First-principles data

| crystal | symmetry | system | functional | work function [eV] |
|---|---|---|---|---|
| LaCu2P2 | P-3m1 | (11-20) facet, slab thickness = 7.9 Å | r2SCAN+rVV10 | 3.96 |
| MgSc2Au2 | P4/mbm | (100) facet, slab thickness = 15.3 Å | DFT-PBEsol | 3.53 |
| Ta2W9Mo | P-3m1 | (10-10) surface, 3.9 Å film | DFT-PBEsol | 4.33 |
| Sc2Zn3Al | P63/mmc | (10-10) facet, slab thickness = 9.1 Å | MS-B86bl | 3.31 |
| CaScB4 | P6/mmm | (11-20) surface, 9.5 Å film | DFT-r2SCAN | 3.04 |
| PdCu3Ga3 | P63/m | (0001) facet, slab thickness = 6.3 Å | DFT-r2SCAN | 4.57 |
| Hf2Zn | I4/mmm | (100) facet, slab thickness = 6.4 Å | DFT-HSE06 | 3.96 |
| Sr2Pt2InSn3 | Cm | (010) facet, slab thickness = 11.1 Å | MGGAC | 3.90 |